rev-vdW-DF2 gives cyclo[CH(SiH2)CHCHCHCH] adsorbed on Ni/Si-terminated NiSi(010) (axes b < a < c) (remark: this method missed its lab check) an E_form (ref. SiH4(g), CH4(g), H2(g)) of 3.32 eV. HSE06 (relaxed in HSE06) gives amorphous indium gallium oxide (In:Ga = 1:5 in atomic ratio) with interstitial oxygen (Fermi level at the CBM, chemical potential set by ½O2, site forming a peroxide-type O–O dimer in the 0 charge state, with Ga neighbors at 1.99 and 2.07 Å from one atom and 1.88 and 2.34 Å from the other) (remark: a learned potential made the glass; not checked against measurements, and a related check on crystals missed; one site in one model; a lower form of another sort isn't counted) a defect formation energy E^f[X^q] for q = -1 of -0.67 eV. rev-vdW-DF2 predicts that cyclo[CCCCHCHCH] adsorbed on Ir(111) (remark: this method missed its lab check) has a formation energy (reference species: CH4(g), H2(g)) of 7.03 eV. RPBE//rev-vdW-DF2 predicts that Mo(HI)NI3 adsorbed on Mo/N-terminated β-Mo2N(001) (remark: the same calculation in rev-vdW-DF2 missed its lab check; a bond is so stretched that an adsorbate may be little more than its pieces; close to its periodic image, so may depend on the cell's size; some starts fell apart, so it may be short-lived) has a ΔE_form (ref. Mo(s), HI(g), NH3(g), H2(g)) of -3.01 eV. DFT-HSE06 gives O interstitial in 4:1:1 (In:Ga:Zn) amorphous In-Ga-Zn oxide (E_F = E_c, μ = ½E(O2), O_a–O_b peroxo species when q = 0, r(O_a–Zn) = 2.01 Å, r(O_a–In) = 2.21, 2.65 Å, r(O_b–In) = 2.20, 2.26 Å) (remark: a learned potential made the glass; not checked against measurements, and a related check on crystals missed; one site in one model) a defect formation energy E^f[X^q] for q = -2 of -0.36 eV. RPBE//rev-vdW-DF2 predicts that Mo(PF2)2(PF3) adsorbed on Mo(110) (remark: the same calculation in rev-vdW-DF2 missed its lab check; a ligand is bound by another atom than usual; some starts fell apart, so it may be short-lived) has a ΔE_form (ref. Mo(s), HF(g), PH3(g), H2(g)) of -4.79 eV. DFT-r2SCAN gives interstitial O in amorphous In-Ga-Zn oxide (In:Ga:Zn = 2:1:2) (at a site where it rests at charge 0 as a peroxide ion, with O bonded to Ga at 1.98 Å, In at 2.24 Å, and O bonded to Zn at 1.95 Å, Zn at 1.99 Å, Fermi level at the conduction band minimum, against ½O2) (remark: a learned potential made the glass; not checked against measurements, and a related check on crystals missed; a single hole may be bound too weakly; one site in one model; a lower form of another sort isn't counted; the holes would rather be in the valence band) a defect formation energy E^f[X^q] for q = -1 of 0.46 eV. RPBE//rev-vdW-DF2 predicts that cyclo[CH(O)CHCHCHCHCH](ads) on Ru(10-15) (remark: the same calculation in rev-vdW-DF2 missed its lab check) has an E_form (ref. H2O(g), CH4(g), H2(g)) of 7.07 eV. optB88-vdW//rev-vdW-DF2 gives CCHCHCO adsorbed on Rh(211) (remark: the same calculation in rev-vdW-DF2 missed its lab check) an E_form (ref. CH4(g), H2O(g), H2(g)) of 4.07 eV. DFT-r2SCAN predicts that the Al adatom on fcc Al(311) (unreconstructed surface) (remark: not checked against measurements) has a formation energy with respect to the bulk of 0.20 eV. HISS predicts that oxygen vacancy (V_O) close to the interface between amorphous HfO2 and amorphous In2O3 (2.4 Å from interface 1 on the amorphous In2O3 side, bonded to 4 In atoms, E_F at the valence-band top of amorphous In2O3, relative to molecular O2) (remark: one site in one model; not converged with the cell's size; a lower structure may be missing; not checked against measurements) has an E^f (q = +2) of -3.09 eV. rev-vdW-DF2 predicts that the Ta(NH)Cl5 adsorbate on an ε-TaN(10-11) slab with N termination (remark: this method missed its lab check) has a ΔE_form (ref. Ta(s), HCl(g), NH3(g), H2(g)) of -8.54 eV.